Calculated properties

Within r²SCAN, La3Pt2Ge4 (space group C2/m, monoclinic) is found to have a mean Pt–neighbor distance (3 nearest neighbors) of 2.467 Å.